- ZrAg [R-3m], neutral Ag-on-Zr antisite, 32-atom cell, Zr-rich: PET-MAD-S 1.6 (machine-learned potential) defect formation enthalpy ΔH_f -0.71 eV
- GaAlB4N6 [Cm], neutral N vacancy (site 4 of 6), 36-atom cell, from the pure elements: LDA (remark: doubtful: it includes the strain energy of another functional's geometry) defect formation enthalpy ΔH_f 5.42 eV
- full-Heusler GeLiPd2, neutral germanium-on-palladium antisite defect (Ge_Pd), 32-atom supercell, elemental reference states: LDA (remark: doubtful: it includes the strain energy of another functional's geometry) defect formation enthalpy ΔH_f 0.97 eV
- HfO8Ti3 [Immm], neutral hafnium-on-titanium antisite defect (Hf_Ti) (site 2 of 2), 36-atom supercell, elemental reference states: revPBE (remark: doubtful: it includes the strain energy of another functional's geometry) defect formation enthalpy ΔH_f -1.02 eV